{"compound": "one vanadium atom on free-standing graphene with a six-atom hole (one ring) whose 6 rim atoms each carry one fluorine atom", "system": "at its deepest site", "method": "r2SCAN+rVV10", "remark": "the spin state depends on the k-mesh; a lower state that displaces an atom of the sheet isn't counted", "Hirshfeld spin moment of V [μB]": 2.69, "total spin magnetic moment [μB]": 3.02}